First-principles data

(100)-cut slab of B1-MgO (Fm-3m) with 7 cationic layers and vacuum on both sides, 1 Ba (on Mg) per 79 Å² 3×3 cell, clean faces, dopants in the first cation layer by PBEsol on r2SCAN+rVV10 geometries (remark: the same calculation in r2SCAN+rVV10 missed its lab check) → energy change on moving Ba out of the middle of the film, negative if favorable -5.022 eV per Ba